Calculated properties

- NASICON-type Sn2RbP3O12: r²SCAN unit-cell parameter a 8.334 Å, c 24.11 Å, calculated density 4.176 g/cm^3, mean NN distance 1.660 Å, minimum first-shell distance around Sn 2.024 Å, longest Sn–neighbour distance in the first coordination sphere 2.047 Å [measured: a = 8.34, c = 24.007 Å (NASICON type, single crystal, 298 K, single-crystal X-ray diffraction), density 4.187 g/cm³ (NASICON type, single crystal, 298 K, X-ray density, single-crystal X-ray diffraction)]
- 27R-SiC: PBEsol unit-cell parameter a 3.080 Å, c 68.03 Å, calculated density 3.216 g/cm^3, mean NN distance 1.886 Å, minimum distance from Si to any other atom 1.885 Å [measured: a = 3.073, c = 67.86 Å (27R), density 3.21 g/cm³ (27R)]
- KO3Br (R3m), -3% biaxial strain parallel to (0001): PBE unit-cell parameter a 5.867 Å, c 9.090 Å, calculated density 3.070 g/cm^3, mean NN distance 1.924 Å, minimum first-shell distance around Br 1.690 Å, longest Br–neighbour distance in the first coordination sphere 1.690 Å [measured: unstrained KO3Br (R3m): a = 6.014, c = 8.156 Å, density 3270 kg/m³, or 3.27 g/cm³ (291 K)]
- HfCo2Si2 (I4/mmm), +2.4% biaxial strain parallel to (001): PBEsol unit-cell parameter a 3.778 Å, c 9.328 Å, calculated density 8.795 g/cm^3, mean NN distance 2.363 Å, minimum first-shell distance around Hf 2.909 Å, longest Hf–neighbour distance in the first coordination sphere 3.001 Å